rev-vdW-DF2 predicts that adsorbed CH2NH2 on Al/Ru-terminated RuAl(110) has a net Bader charge on the adsorbate of -0.11 e, a work function change on adsorption (one adsorbate per 1.01 nm²) of -0.76 eV and a highest harmonic wavenumber of the adsorbate of 3438 cm-1.
GGA-PBEsol predicts that aluminium nitride (F-43m, cubic) (under uniaxial tension along [100], all other stress components relaxed) (remark: past the first instability in r2SCAN) has a true tensile stress (at 22.5% tensile strain) of 59.0 GPa, a true tensile stress (at 25% tensile strain) of 65.3 GPa, a true tensile stress (at 27.5% tensile strain) of 71.2 GPa, a true tensile stress (at 30% tensile strain) of 76.3 GPa, a true tensile stress (at 32.5% tensile strain) of 80.6 GPa and a true tensile stress (at 35% tensile strain) of 84.2 GPa.
r²SCAN ΔSCF on r²SCAN+rVV10 geometries predicts that a C atom (bonded to 3 H and N; one of 4 alike) of intact adsorbed Mo(NtBu)2(NMe2)2 on monoclinic HfO2(-111) hydroxylated to 2.3 bridged and 2.3 terminal OH groups/nm² (adsorbed at an areal density of 0.57/nm²) (remark: not checked against measurements) has a core-level C 1s binding-energy shift (relative to C bonded to 3 H and N in gaseous Mo(NtBu)2(NMe2)2) of -0.88 eV, an initial-state part of the C 1s shift (relative to C bonded to 3 H and N in gaseous Mo(NtBu)2(NMe2)2) of 0.29 eV and a final-state (screening) part of the C 1s shift (relative to C bonded to 3 H and N in gaseous Mo(NtBu)2(NMe2)2) of -1.17 eV.
r²SCAN+rVV10 on r²SCAN geometries predicts that an extra Co atom in borophosphosilicate glass with three B and two P to 14 Si (mean over cells' lowest sites) (remark: not checked against measurements; the glass is a bond-switching model) has a transition level above valence band (+2/+1) of 1.82 eV, a transition level above valence band (+1/0) of 3.38 eV and a transition level above valence band (0/-1) of 3.77 eV.
LAK on r²SCAN geometries predicts that a Zn atom (neighbours O at 1.97, 2.00 and 2.03 Å; H at 1.62 Å; nearest metal Zn at 2.70 Å; 1.62 Å from the defect) at an O vacancy holding one H (charge -1; as H on metal; the missing O was bonded to 2 In and 2 Zn; nearest metals Zn at 2.1 Å, Zn at 2.2 Å, In at 2.5 Å, In at 2.5 Å and In at 3.2 Å) in a-InZnO (In:Zn = 2:1) (remark: such values missed their lab check; a learned potential made the glass; the structure isn't a minimum in HSE06; it may ionize in a larger cell; metals trap two of the electrons, and in HSE06 such forms are almost never as stable as charge +1; includes a lasting rearrangement of the glass) has a quadrupole coupling C_Q of ⁶⁷Zn of -18.8 MHz and a field-gradient asymmetry η of 0.60.
ωB97X-D3(BJ) predicts that the transition state of the gas-phase oxidative addition Cu(acac) + CH3OH → CuH(CH3O)(acac) (singlet path; acac: acetylacetonate) has a O-H distance (breaking bond) of 1.94 Å, a O-H Mayer bond order (breaking bond) of 0.11, a Cu-O distance (forming bond) of 1.78 Å, a Cu-O Mayer bond order (forming bond) of 0.92, a Cu-H distance (forming bond) of 1.41 Å and a Cu-H Mayer bond order (forming bond) of 0.77.
GGA-PBEsol predicts that the band of the bend of OH bonded to Si (the 2nd highest in wavenumber of 3 such; one mode per cell) at the reacting site before the step O-H* + SiMe3(NC4H8) → O-SiMe2(NC4H8)* + CH4 on amorphous SiO2 with 4.1 OH per nm² (1.5 nm² cell) (remark: not checked against measurements; one small patch, and a learned potential made the glass; rough, from few k-points) has an infrared intensity (per cell, summed over both in-plane directions) of 22 km/mol.
r²SCAN on r²SCAN+rVV10 geometries predicts that a surface Ta atom (bonded to 5 N, and to Se of the adsorbate; 0.6 Å below the adsorbate-free surface's top heavy atom) beside reacted H2Se (split into HSe (on Ta) and H (on N)) on distorted cubic TaN(100) without adsorbates (adsorbed at an areal density of 0.65/nm²) (remark: the thin slab distorts; the surface is metastable, as it has a lower form; other products may be lower) has a Bader charge of Ta (ground state) of 1.81 e and a Bader charge of Ta (with the core hole, counting its charge) of 1.29 e.
rev-vdW-DF2 gives an adatom of In on free-standing monolayer GaSe (remark: a carrier spreads over the cell; not checked against measurements) a formation energy when neutral (from solid In) of 1.30 eV.
HISS gives the Ni(i)–Ga(Si) center in diamond cubic elemental silicon (Fd-3m, cubic) (total spin moment of 1 μB in the 0 charge state and 0 μB in the -1 charge state) (remark: such values missed their lab check) a vertical emission energy if radiative (electron capture at charge 0) of 0.33 eV, a vertical photoionization energy (electron release from charge -1) of 0.59 eV, a vertical emission energy if radiative (hole capture at charge -1) of 0.83 eV and a vertical photoionization energy (hole release from charge 0) of 1.09 eV.
r²SCAN + T-matrix and Boltzmann transport gives F(i) in hexagonal gallium(III) nitride (q = +1, defect density 1×10²⁰ cm⁻³, without phonon-carrier scattering) (remark: this method missed its lab check on dopants that give free carriers; the defect's scattering is probably a little low; rough, as an atom is too loosely held to be harmonic; its structure depends on the supercell's size) a mean phonon-defect scattering rate (1 THz) of 1.0 ns⁻¹, a mean phonon-defect scattering rate (1.5 THz) of 16 ns⁻¹, a mean phonon-defect scattering rate (2 THz) of 3.1 ns⁻¹, a mean phonon-defect scattering rate (3 THz) of 54 ns⁻¹, a mean phonon-defect scattering rate (4 THz) of 46 ns⁻¹ and a mean phonon-defect scattering rate (6 THz) of 56 ns⁻¹.
HSE06 ΔSCF on r²SCAN geometries gives the V(S)–Ti(Mo) center in molybdenite (molybdenum(IV) sulfide) (P63/mmc, hexagonal) (2H polytype, at the measured lattice, charge 0, atom: Mo with 5 S at 2.32 to 2.39 Å, 2.5 Å from the defect) (remark: such values missed their lab check, which had only other elements; the ground state's spin is unsure) a core-level Mo 3d binding-energy shift (relative to the perfect crystal) of -0.37 eV.
RPBE//rev-vdW-DF2 predicts that CH2CHCH2* → CH2CCH2* + H* on the Si-terminated NiSi2(111) surface with 5.2 CH3/nm² preadsorbed (cell cross-section 1.15 nm^2) (remark: not checked against measurements) has a reaction energy (each species adsorbed separately) of 0.53 eV.
rev-vdW-DF2 gives an ordered monolayer of the thiol C8H18S (R-SH → RS* + H*, R = octyl, H* on a surface anion) on bare tetragonal SrTiO3(001), SrO-ended (molecular coverage 3.3 nm⁻², 1 per periodic cell) (remark: this kind of calculation missed its lab check) a monolayer thickness (from the uncoated surface's top atom to the molecules', not counting H) of 8.5 Å.
DD-PBE0 gives oxygen vacancy in amorphous indium–zinc oxide (In:Zn atomic ratio 1:1) (remark: a learned potential made the glass; not checked against measurements; only 8 of 28 sites gave a value; in r2SCAN it would probably ionise first at most sites; a larger cell would probably lower r2SCAN's barrier at most sites) a standard deviation over sites of the lowest single-hop barrier (charge 0, the vacancy moves) of 0.40 eV.
r²SCAN+rVV10 gives the 4H-SiC(000-1) surface with every top-layer C capped by one H, after 9.2 H per nm² are exchanged for I (0.98 nm^2 surface supercell) (remark: on the hexagonally stacked one of this polytype's two terraces; this coverage is unstable against its neighbours, or a lower structure was missed; this method missed its lab check on level shifts) a shift of the vacuum level from the unmodified surface (against the potential deep in the slab) of 1.25 eV.
HSE predicts that the C(i)–S(C) center in diamond (carbon) (charge +1, spin 1/2, about C1 symmetry, nucleus: C with 3 C at 1.33 to 1.44 Å, part of the defect and with the most spin) has a principal ¹³C hyperfine value (smallest in size) of 9.68 MHz, a principal ¹³C hyperfine value (middle in size) of 11.6 MHz, a principal ¹³C hyperfine value (largest in size) of 247 MHz and a core-polarization part of the isotropic ¹³C hyperfine coupling of -94.2 MHz.
HSE06 on r²SCAN geometries predicts that the 12 In atoms in a-InGaO (In:Ga = 1:5) (sample 4, generated by quenching, no defect introduced) (remark: such values missed their lab check, which had only other elements; a learned potential made the glass) has a mean size of the quadrupole coupling C_Q of ¹¹⁵In (over all) of 187 MHz, a mean size of the quadrupole coupling C_Q of ¹¹⁵In (over the 4 bonded to 5 O) of 172 MHz and a mean size of the quadrupole coupling C_Q of ¹¹⁵In (over the 8 bonded to 6 O) of 194 MHz.
r²SCAN ΔSCF on r²SCAN+rVV10 geometries predicts that a Cl atom (bonded to Al of the surface) of reacted SiHCl3 (split into Cl2HSi (on O) and Cl (on Al)) on amorphous Al2O3 surface with F at an areal density of 7.2 atoms/nm² (adsorbed at an areal density of 0.90/nm²) (remark: its lab check passed, but had no case like this; one small patch, and a learned potential made the glass; the surface is metastable, as it has a lower form; other products may be lower) has a core-level Cl 2p3/2 binding energy (from the vacuum level of the adsorbate-free surface, calibrated to one measured line) of 204.72 eV.
r²SCAN predicts that a Zn atom (bonded to 4 O; 3.64 Å from the defect) at an O vacancy (charge 0; the missing O was bonded to 1 Ga and 2 Zn; nearest metals Zn at 1.3 Å, Ga at 1.6 Å, Zn at 2.2 Å, Zn at 3.4 Å and Ga at 3.4 Å) in amorphous Ga-Zn oxide (Ga:Zn = 1:2) (remark: not checked against measurements; a learned potential made the glass; with the core hole its sign may differ) has an initial-state Zn 1s binding-energy shift (relative to its element's mean in the defect-free film) of -0.58 eV and an initial-state Zn 1s binding-energy shift (relative to the same atom without the defect) of -0.32 eV.
r²SCAN predicts that an O atom (bonded to 3 Ga; 3.63 Å from the defect) at an O vacancy with one H 2.5 Å away (charge -1; as H on metal; the missing O was bonded to 3 Ga; the metals nearest to the vacant site are Ga at 1.1 Å, Ga at 1.6 Å, Ga at 2.5 Å, Ga at 3.1 Å and Ga at 3.4 Å) in a-Ga2O3 (remark: not checked against measurements; a learned potential made the glass; metals trap two of the electrons; without the cell's charged background, about 0.2 eV higher per unit of positive charge; with the core hole its sign may differ) has an initial-state O 1s binding-energy shift (relative to its element's mean in the defect-free film) of -0.54 eV and an initial-state O 1s binding-energy shift (relative to the same atom without the defect) of 0.09 eV.
r²SCAN gives the Si(Ga)–C(As) center in zinc-blende gallium(III) arsenide (charge 0, C3v symmetry, local vibrational mode: the 4th highest of 4) a harmonic wavenumber of 335 cm-1, a harmonic wavenumber (³⁰Si in place of ²⁸Si at the defect's Si) of 328 cm-1 and a harmonic wavenumber (¹³C in place of ¹²C at the defect's C) of 334 cm-1.
DD-PBE0 predicts that H interstitial in amorphous Sn-Zn-O (Sn:Zn = 1:1) (155-atom model no. 3, EF = E_CBM, chemical potential from ½H2) (remark: a learned potential made the glass; the activation energy is too high, to judge by measurements on In-Ga-Zn oxides) has a lowest formation energy plus long-range migration barrier (charge +1) of 0.37 eV.
rev-vdW-DF2 gives MoF5(g) + 13/2 Si2Cl6(g) → MoSi2(s) + 39/4 SiCl4(g) + 5/4 SiF4(g) (remark: this method missed its lab check, putting depositions too far uphill) an electronic reaction energy of -7.55 eV, a reaction free energy with each gas at 1 bar (200 °C) of -9.11 eV, a reaction free energy with each gas at 1 bar (300 °C) of -9.39 eV and a reaction free energy with each gas at 1 bar (400 °C) of -9.65 eV.